r²SCAN+rVV10 run on monoclinic SnGeCl2F2 (space group P21) finished: volume = 21.5 A^3/atom